First-principles data

Fe13Co3 [P4/mmm], neutral Co vacancy defect (Vac_Co) (site 1 of 3), 32-atom cell
functional: r2SCAN+rVV10
average DOS within approximately ±0.4 eV of the Fermi level: 0.604 states/eV per atom
spin polarization near EF: -53.49 %
total spin moment ms of the cell: 78.18 μ_B
largest local spin magnetic moment μ_spin: 2.923 μ_B

BaCaCdSb2 [Cmc2_1], neutral Cd self-interstitial (Cd_i), 30-atom cell, from the pure elements
functional: LDA
remark: doubtful: it includes the strain energy of another functional's geometry
defect formation energy: 0.62 eV

KAgRuF6 [P312], neutral Ag interstitial, 27-atom cell
functional: LC-ωPBE
computed energy of the lowest unoccupied state relative to the highest occupied state: 0.000 eV
total spin moment ms of the cell: 5 μ_B
largest local spin magnetic moment μ_spin: 1.188 μ_B

LiCrBr4 [P2/m], atomically thin sheet, 2 layers
functional: LDA+U
net spin moment: 0.50 μB/atom

FePtCu(010) surface [Imm2], 9.1 Å film
functional: EAM (force field)
specific surface energy: 2.32 J m-2

ordered MoS0.5Se1.5 [Pmn2_1]
functional: HSE06
computed band-gap energy: 1.38 eV

ordered Cd0.4Zn0.6Te [R3m]
functional: r2SCAN
lattice constant a: 4.437 angstrom
c: 54.82 angstrom

La2PbI2 [P-3m1], atomically thin sheet, 1 layer
functional: HSE06+D3(BJ)
IP: 4.60 eV

SnTeS4 [Pmn21], In substituting for Te, 1 in 4
functional: LDA
remark: doubtful: it includes the strain energy of another functional's geometry
energy of substitution: -1.30 eV

TaWS2Te2 [P3m1]
functional: r2SCAN+D3(BJ)
remark: doubtful: the average over energy may be far from the value at the Fermi level itself, and can even change the other way
average DOS within approximately ±0.4 eV of the Fermi level: 0.474 states/eV per atom

Chevrel-phase Mo6BiSe8, Br-on-Se substitution (Br_Se) (4-fold site), 1 in 16
functional: PBEsol
average DOS within approximately ±0.4 eV of the Fermi level: 0.363 states/eV per atom

SrCaGe [P4/nmm], (100) surface, 17.1 Å film
functional: r2SCAN
CBM depth below vacuum: 2.48 eV

Zn2WO4(001) surface [C2/c], 10.8 Å film
functional: HSE06
remark: doubtful: this method may have relaxed the cell to another structure than the given one
IP: 5.12 eV

YSc6InN8 [P4/mmm], neutral In-on-Sc antisite (In_Sc) (site 2 of 3), 32-atom cell
functional: CAM-B3LYP
computed energy of the lowest unoccupied state relative to the highest occupied state: 4.329 eV

HfTi3N [Amm2]
functional: PET-OMAD-S (machine-learned potential)
cell volume per atom: 15.1 A^3/atom

RhIn2 [P-62m], (10-10) surface, 19.2 Å film
functional: HSE06
remark: doubtful: it includes the strain energy of another functional's geometry
specific surface energy: 1.02 J m-2